formula	case	functional	z$_{max}$ − z$_{min}$ of the atomic positions [angstrom]	average distance from the dopant site to its 3 nearest neighbors [angstrom]	per-atom area change ΔA/A$_{0}$ [%]
Ga3 Se1 Te2	substitutional Bi impurity at the Se site (site 1 of 2) in a sheet, Bi doping level: 16.7%	PBEsol	5.511	2.722	0.073